Calculated properties

r2SCAN+rVV10 gives Cd<sub>2</sub>ZnTe<sub>3</sub> (Imm2) a compression modulus of 46 GPa.
r2SCAN+rVV10 gives MgCd<sub>2</sub>ZnSe<sub>4</sub> (I-42m) a compression modulus of 56 GPa.
DFT (r2SCAN) gives Y<sub>2</sub>HfN<sub>2</sub> (Immm) a compression modulus of 134 GPa.
r2SCAN+rVV10 predicts that Ga<sub>4</sub>SbSe<sub>3</sub> (I4/mmm) has a compression modulus of 69 GPa.